At the DFT-PBEsol level, Pb incorporated on the Sn sublattice (Pb_Sn) in Y4SnBi2 [I-42d] (1 in 4) shows an average DOS within approximately ±0.4 eV of the Fermi level of 0.860 states/eV per atom.
According to DFT-PBEsol, ordered Mg0.5Zn0.5Hf2 [P4/mmm] (remark: without LO-TO splitting) has a maximum zone-center phonon frequency (no LO-TO splitting) of 225 cm-1.
According to DFT-HSE06, a (010)-oriented surface of Ni3AgSn2Sb [Cm] (4.1 Å film) has an average DOS within approximately ±0.2 eV of the Fermi level of 0.471 states/eV per atom.
According to DFT-PBEsol, a (100)-oriented surface of ScNi2Ge2 [I4/mmm] (3.9 Å film) has an E_vac − EF of 4.46 eV.
According to r²SCAN+rVV10, Ni substituting for Ru (next to 7 Al, 6 Ru and 1 Ta) in TaRu6Al5 [C2/m] (1 in 18) (remark: doubtful: it includes the strain energy of another functional's geometry) has a ΔE_sub of -0.11 eV.
According to DFT-HSE06, the (110) surface of Sn2OFBr [Cmme] (7.7 Å film) has a calculated smallest direct gap of 2.617 eV.
At the DFT-r2SCAN level, a (101)-oriented surface of YB2C2 [I4/mcm] (10.6 Å film) shows an average DOS within approximately ±0.2 eV of the Fermi level of 0.184 states/eV per atom.
According to DFT-r2SCAN, BaVF6 [R-3] has a lattice parameter along the a axis of 7.339 angstrom, a c of 7.101 angstrom, a crystal density of 4.546 g/cc, an avg. NN distance rNN of 1.966 angstrom and a shortest interatomic contact of 1.850 angstrom.